DFT results

Calculations on β-nickel diarsenide (r2SCAN-relaxed structure, c < a < b) with PBEsol yield a vF (Fermi-surface average) of 5.59 ×10⁵ m/s.